Simulation summary

Formula & System & Theory & Remark & Result \\
\hline
a-InGaZnO4 & O atom (bonded to 1 In and 2 Ga; 2.71 Å from the defect) at interstitial H (charge -1; as a hydroxyl; nearest metals Ga at 2.2 Å, Zn at 2.4 Å, Ga at 2.4 Å, In at 2.9 Å and Ga at 3.0 Å) & r2SCAN & not checked against measurements; a learned potential made the glass; metals trap two of the electrons, and in HSE06 such forms are almost never as stable as charge +1; includes a lasting rearrangement of the glass; without the cell's charged background, about 0.2 eV higher per unit of positive charge; with the core hole its sign may differ & initial-state O 1s binding-energy shift (relative to its element's mean in the defect-free film) 0.23 eV; initial-state O 1s binding-energy shift (relative to the same atom without the defect) -0.02 eV \\
amorphous SiO2 surface with Si-CH3 species at an areal density of 4.1 nm⁻² & C atom (in C3H6O2; bonded to 3 H and C) of reacted EtCOOH (turned into C4H9O2 (with CH3 from the slab, on Si)), coverage 0.69 per nm² & HSE06 ΔSCF on r²SCAN+rVV10 geometries & its lab check passed, but had no case like this; one small patch, and a learned potential made the glass; other products may be lower & core-level C 1s binding energy (from the vacuum level of the adsorbate-free surface, calibrated to one measured line) 289.82 eV \\